Simulation summary

* cristobalite-like germanium diselenide [I-42d], Li_Ge: r2SCAN+rVV10 (remark: a lower state may be missing) number of unpaired electrons per defect of charge -3 0.0
* monoclinic Cu₆Sn₅ [C2/c], η′-phase structure, axes b < c < a, β = 98°, in shear on (100) along [010], other stresses relaxed: RPBE (remark: the same calculation in r2SCAN missed its lab check; earlier instabilities weren't tested) ideal shear strength τ_max (first peak of true stress vs. strain) 4.48 GPa